{"formula": "CdPaTaO6", "sg": "P-31c", "xc": "r2SCAN + SOC", "valence spin splitting [meV]": 0.00, "valence spin splitting coefficient α [eV Å]": 0.00, "conduction spin splitting [meV]": 0.00, "conduction spin splitting coefficient α [eV Å]": 0.00}
{"formula": "TaRe3Be8", "sg": "P3m1", "xc": "r2SCAN meta-GGA", "wavelength (dip in reflectance) [nm]": 500, "reflectance (dip in reflectance) [%]": 50}